Computed values

crystal	space group	system	functional	remark	highest zone-center phonon [cm-1]
SrAl2S4 (strontium thioaluminate)	I422, No. 97	+1.6% (110) biaxial strain	HSE06	without LO-TO splitting	509
HfSeH2	R3m	-2.25% biaxial strain in the (0001) plane	MACE-MPA-0 (machine-learned potential)	without LO-TO splitting	1293